- alpha-cristobalite SiO2 (101) surface carrying 4.9 × 10¹⁴ single silanols/cm², band of the O-H stretch of OH bonded to Hf and O (one mode per cell) at the reacting site after the step O-HfCl3* + H2O2 → O-HfCl2(OOH)* + HCl (earlier: HfCl4 binds at O-H and loses Cl as HCl), cell area 1.6 nm²: r²SCAN+rVV10 (remark: such values missed their lab check in r2SCAN+rVV10; the product may have lower forms) wave number (harmonic) 3651 cm^-1, 0→1 transition wavenumber (Morse oscillator estimate) 3459 cm^-1, harmonic frequency of the deuterated isotopologue (D replacing H) 2660 cm^-1